DFT results

Task: estimate the PBEsol+SOC result for NaLi2Bi (space group Immm).
Answer: formation energy from the elements -0.5 eV per atom